Computed values

formula & system & functional & remark & result \\
\hline
gas-phase dissociative ionization e⁻ + PhOMe → OPh⁺ + CH3 + 2 e⁻ & parent molecule: anisole & B2GP-PLYP-D3(BJ)//ωB97X-D3(BJ) & this method's mean absolute error is over its lab check's limit & thermodynamic threshold (T = 0 K) 11.21 eV \\
Al(N(CH3)2)2(Me-amd) adsorbed on Al-terminated RuAl(100) & Me-amd: N,N'-dimethylacetamidinate & optB88-vdW//rev-vdW-DF2 & the same calculation in rev-vdW-DF2 missed its lab check on binding energies & Gibbs adsorption energy within the harmonic approximation at 200 °C and 10 Pa -1.01 eV; Gibbs adsorption energy within the harmonic approximation at 300 °C and 10 Pa -0.60 eV; Gibbs adsorption energy within the harmonic approximation at 400 °C and 10 Pa -0.20 eV \\